Computed values

Formula & Symmetry & Case & Theory & Remark & Directional harmonic mean hole mass ⟨1/m_h*⟩⁻¹ [m_0] \\
\hline
tetragonal HfO2 & - & (100) in-plane biaxial strain of -3.6% & DFT-PBE & doubtful & 2.953 \\
InGaAl2O6 & R3 & +2.4% biaxial strain in the (0001) plane & WC & - & 1.633 \\
HfGeSi2O8 & Pm & (010) in-plane biaxial strain of +3%, no out-of-plane cell relaxation & DFT-PBE & - & 1.802 \\
ordered Ge0.125Si0.875 & Amm2 & (100) in-plane biaxial strain of +1%, no out-of-plane cell relaxation & rSCAN & - & 0.194 \\